DFT results

gaseous HfCp2F⁺, singlet, cation of: bis(cyclopentadienyl)fluorohafnium
functional: ωB97X-D3(BJ)
charge on the Hf atom from Hirshfeld population analysis (HPA): 0.80 e
Hirshfeld group charge q(Cp) per ligand: 0.23 e
charge on the F atom from Hirshfeld population analysis (HPA): -0.26 e

zinc-blende InAs, carbon replacing indium (CIn), charge +1
functional: DFT (PBEsol)
remark: from a small supercell, whose images affect the defect strongly; the host's gap nearly or wholly closes in this functional
harmonic carbon–arsenic stretch constant for the 4 closest arsenic atoms: 3.7 eV/Å²

monoclinic ZnGaInO4 (P2/m), silicon–nitrogen complex (SiGa–NO), Ga and Zn ordered in rows, charge +1, C1 symmetry, local vibrational mode: the 4th highest of 4
functional: DFT (r2SCAN)
remark: its lab check passed, but had no case like this
harmonic vibrational frequency: 759 cm⁻¹
ω_harm (defect ²⁸Si → ³⁰Si): 753 cm⁻¹
ν̃_harm (¹⁴N → ¹⁵N at the defect's N): 753 cm⁻¹
¹⁸O-labelled mode wavenumber in the harmonic approximation (label replacing one ¹⁶O at 1.69 Å from the Si of the defect): 737 cm⁻¹

crystalline germanium (Fd-3m) with 8.1×10²⁰ cm⁻³ of phosphorus impurities occupying 1.85% of the lattice sites, periodic array of neutral dopants, at the undoped r2SCAN lattice, no spin-orbit coupling, conduction band edge taken at L
functional: LAK on r²SCAN geometries
remark: not checked against measurements
conduction band energy at the Γ point with respect to the CBM in the pristine host: 0.032 eV
Δ-valley energy at 0.81 Γ–X relative to the CBM (undoped): 0.300 eV
dopant-induced change in the offset from the band edge of the conduction valley at 0.81 of the Γ–X line: 0.059 eV